{"formula": "ZnO2", "sg": "Pa-3", "xc": "optPBE-vdW", "formation enthalpy [eV atom⁻¹]": -0.9, "experiment": "formation enthalpy = -300 kJ/mol, or -1.04 eV/atom"}